Computed values

We ran optB86b-vdW+U on monoclinic C6H8Cl2N2Pd in P2/c and found that its calculated band gap is 1.23 eV. When monoclinic Bi2ScS4Cl in C2/m is calculated with DFT-PBEsol, the calculated band gap is 1.59 eV. When orthorhombic Y2CrRu2 in Immm is calculated with PBEsol+DMFT, the calculated band gap is 0.00 eV. When orthorhombic In2W3O12 (+3% biaxial strain in the (001) plane, other dimensions held) is calculated with DD-RSH-CAM, the calculated band gap is 8.29 eV. When tetragonal YCu2Sn2 in P4/nmm (+1% biaxial strain in the (001) plane) is calculated with DFT-HSE06, the calculated band gap is 0.00 eV. When triclinic C12H4F4Cl2O2 in P-1 is calculated with HISS, the calculated band gap is 2.79 eV. When rhombohedral ZnGeO3 in R-3c is calculated with PBE0, the calculated band gap is 4.55 eV. When monoclinic C2I4O2Pt2 in C2/c is calculated with r2SCAN+SOC, the calculated band gap is 1.75 eV. We ran DFT-r2SCAN on orthorhombic Ba2Ni3O5 in Immm (on the lattice of Ba2Cu3O5) and found that its calculated band gap is 0.00 eV. When a 2D form of ordered W0.5Mo0.5S1.5Se0.5 (+1% uniaxial strain in its plane, at right angles to a shortest lattice vector) is calculated with GW (G0W0@r2SCAN), the calculated band gap is 2.57 eV. When monoclinic Sc6Bi2SbSe3 in C2/m is calculated with HSE03, the calculated band gap is 0.00 eV. When monoclinic ordered CdPb2I5.5Br0.5 in Pm is calculated with DFT-HSE06, the calculated band gap is 2.65 eV. When MoNi7 in P-6m2 (-0.5% biaxial strain in the (0001) plane) is calculated with HSE12s, the calculated band gap is 0.00 eV. When monoclinic Cs2PuO2F4 in C2/m is calculated with DFT-PBEsol, the calculated band gap is 0.26 eV. When CaB2F8 in P-3m1 (+1.6% biaxial strain in the (0001) plane) is calculated with r2SCAN0, the calculated band gap is 11.35 eV. We ran r2SCAN+D3(BJ) on Sn3Pt2Se10 in P-3m1 (on the lattice of Sn3Pt2S10) and found that its calculated band gap is 0.00 eV.